Ta₃AlC₂ [P6₃/mmc, #194] by r²SCAN -> lattice parameter a 3.087 Å, c-axis lattice parameter 19.20 Å, crystallographic density D_x 12.45 g/cm^3, mean nearest-neighbour distance 2.301 Å, d_min(C–first shell) 2.187 Å, longest center-to-vertex distance in the C coordination polyhedron 2.212 Å; vs expt.: a = 3.09, c = 19.16 Å, density 12.2 g/cm³ (theoretical density from lattice parameters)
Pb₄Cd₂Se₃STe₂ [Cm, #8] by HSE06 (remark: doubtful: it includes the strain energy of another functional's geometry) -> energy relative to the composition-weighted average of Pb₂CdSe₂Te and Pb₂CdS₂Te in their P3m1 forms 3.134 meV/atom
Ba₄PI₄Br [C2/m, #12], +0.8% biaxial strain parallel to (100) by PET-OMat-S (machine-learned potential) -> mean atomic volume 48.7 A^3/atom
In2Si [I4/mcm] by HSE06 -> calculated band gap E_g 0.00 eV
SO₂ (sulfurous anhydride) [P1, #1], under 1 GPa pressure by HSE06+BSE -> binding energy E_b of the lowest-energy direct exciton 3.418 eV, lowest bright exciton energy 3.457 eV
ordered Hg₀.₅Cd₀.₅Se [P3m1, #156] by r²SCAN (remark: without LO-TO splitting) -> highest Γ-point phonon frequency 185 cm^-1
CdZn8 [I4/mmm] by r²SCAN -> lowest zone-center optical phonon frequency (negative if imaginary) 55.60 cm^-1
Mg₂AgInSe₄ [Cm, #8] by WC -> mean atomic volume 27.2 A^3/atom
KNa₂PO₃S [Cm, #8], under biaxial strain of -1.5% in the (001) plane, other dimensions fixed by HSE06 -> calculated band gap E_g 5.57 eV
SiBr₄ (silicon(IV) bromide) [I4̄2m, #121] by HSE06+D3 -> calculated band gap E_g 5.53 eV
BaAl₂B₂O₇ [R32, #155] by r²SCAN -> mean atomic volume 13.7 A^3/atom
Ti₃Os [Immm, #71] by HSE06 (remark: without LO-TO splitting) -> highest Γ-point phonon frequency 292 cm^-1